Calculated properties

Compound & Case & Theory & Remark & d_TS(W–O), reacting atoms [angstrom] & d_TS(F–Al), reacting atoms [angstrom] & d_TS(W–F), reacting atoms [angstrom] \\
\hline
amorphous Al2O3 with 7.2 OH per nm² & reaction WF6 → WF5* + F* at a full inhibitor layer of (dimethylamino)trimethylsilane (bound by SiMe3(NMe2) + H* → SiC3H9* + C2H7N; 2.7 per nm²), 1.11 nm² cell & r2SCAN+rVV10 & one patch of a glass that a learned potential made; the slab has a lower form & 2.05 & 2.04 & 2.10 \\